[MACE-MPA-0 (machine-learned potential)] Sn4SeTe3 (P2/c), As-for-Se substitution, sublattice concentration 1/4: substitution energy = 0.84 eV
[r²SCAN+rVV10] Ta2WMoS8 (P3m1), Y-for-Ta substitution (site 1 of 2), sublattice concentration 1/6: substitution energy = 0.48 eV
[r²SCAN-L] RhSi3As2 (P1), Pt-for-Rh substitution (site 2 of 2), sublattice concentration 1/6 (remark: doubtful: it includes the strain energy of another functional's geometry): substitution energy = 0.27 eV
[OFR2] RuAl6 (Cmcm), In-for-Al substitution (site 3 of 3), sublattice concentration 1/24 (remark: doubtful: it includes the strain energy of another functional's geometry): substitution energy = 0.73 eV